Computed values

We ran r2SCAN on tetragonal AgAu₇Ga₂Sb₂ [I4/mmm, tetragonal] and found that its interband contribution to ε2 at 3 eV is 6.3 and its interband contribution to ε2 at 5 eV is 4.3.